{"formula": "tetragonal Cs4HfS4", "sg": "I-42m, no. 121", "xc": "r2SCAN+rVV10", "theoretical least direct gap [eV]": 3.36, "theoretical band gap with spin-orbit coupling [eV]": 3.34}
{"formula": "orthorhombic Nb2As", "sg": "Pmma, no. 51", "xc": "r2SCAN", "mean Bader charge (Nb) [e]": 0.71, "mean Bader charge (As) [e]": -1.43}
{"formula": "tetragonal PaPt6In", "sg": "P4/mmm, no. 123", "xc": "r2SCAN", "mean interband ε2 from 800 to 2500 nm": 27}
{"formula": "AgAl5", "sg": "P-1", "xc": "r2SCAN", "formation energy [eV/atom]": 0.0}
{"formula": "tetragonal CaAu2F8", "sg": "I422, no. 97", "xc": "r2SCAN shifted to the HSE06 gap", "refractive index at 589 nm (across c)": 1.62, "refractive index at 589 nm (along c)": 1.74}
{"formula": "WCrSi4", "sg": "P4/mmm", "xc": "r2SCAN", "unscreened plasma energy of free electrons [eV]": 2.09, "least unscreened plasma energy over polarisations [eV]": 1.87, "sunlight absorbed by an opaque piece [%]": 55, "daylight through a 10 nm film [%]": 25, "width of hyperbolic range [eV]": 0.00, "mean interband ε2 from 800 to 2500 nm": 5.6}
{"formula": "Co3Rh4", "sg": "I4/mmm", "xc": "r2SCAN", "electrons per atom (filled shells, Co 3d)": 7.6, "band centre from the Fermi level (filled shells, Co 3d) [eV]": -3.13, "electrons per atom (filled shells, Rh 4d)": 8.3, "band centre from the Fermi level (filled shells, Rh 4d) [eV]": -2.85}
{"formula": "Cs3In5Ga4", "sg": "I-4m2", "xc": "r2SCAN", "electron density of states mass [m_e]": 0.32, "effective density of conduction states at 300 K [per cm³]": 4.5e+18, "distance to the next conduction band [eV]": 0.52, "hole mass [m_e]": 0.31, "hole density of states mass [m_e]": 1.2, "effective density of valence states at 300 K [per cm³]": 3.2e+19}
{"formula": "cubic RuIr7", "sg": "Fm-3m, no. 225", "xc": "r2SCAN", "remark": "metallic, and in good metals electrons carry most of the heat", "electronic thermal conductivity by Wiedemann Franz at 300 K [W/(m K)]": 130, "bulk over shear modulus": 1.53, "longitudinal sound speed [km/s]": 5.73, "transverse sound speed [km/s]": 3.38, "mean sound speed [km/s]": 3.75, "Debye temperature [K]": 462, "minimum lattice thermal conductivity [W/(m K)]": 1.2}
{"formula": "monoclinic K2NaHoCl6", "sg": "P2_1/c, no. 14", "xc": "r2SCAN+rVV10", "mean Bader basin volume (K) [Å³]": 21.3, "mean Bader basin volume (Na) [Å³]": 8.9, "mean Bader basin volume (Ho) [Å³]": 14.4, "mean Bader basin volume (Cl) [Å³]": 34.3}
{"formula": "orthorhombic YRuSn", "sg": "Pnma, no. 62", "xc": "r2SCAN", "theoretical band gap [eV]": 0.0}
{"formula": "monoclinic GdAg3Br6", "sg": "C2, no. 5", "xc": "r2SCAN+rVV10", "other spins edge below the valence band top [eV]": 0.01, "other spins edge above the conduction band bottom [eV]": 0.35}
{"formula": "orthorhombic Ti6MoCo5", "sg": "Immm, no. 71", "xc": "r2SCAN", "field gradient Vzz (Mo) [×10²¹ V/m²]": 1.36, "field gradient's asymmetry (Mo)": 0.29, "quadrupole coupling size (Mo) [MHz]": 0.723, "highest NQR line (Mo) [MHz]": 0.214}
{"formula": "PuZnAsO", "sg": "R-3m", "xc": "r2SCAN", "site moments (Pu) [μB]": 4.35, "site moments (As) [μB]": -0.04, "site moments (O) [μB]": -0.04}
{"formula": "Li2Sr4Al2Ta2ON8", "sg": "P21/c", "xc": "r2SCAN shifted to the HSE06 gap", "refractive index at 589 nm (at 4° from c)": 2.23, "refractive index at 589 nm (along b)": 2.26, "refractive index at 589 nm (nearly perpendicular to the bc plane)": 2.28}
{"formula": "orthorhombic Mn3RhP2", "sg": "Pmc2_1, no. 26", "xc": "r2SCAN", "field gradient Vzz (Rh) [×10²¹ V/m²]": 1.85, "field gradient's asymmetry (Rh)": 0.73}